compound & space group & method & shear modulus of elasticity [GPa] & Young's modulus E [GPa] \\
\hline
Mg4In4SiTe12 & P3 & r²SCAN+rVV10 & 13 & 34 \\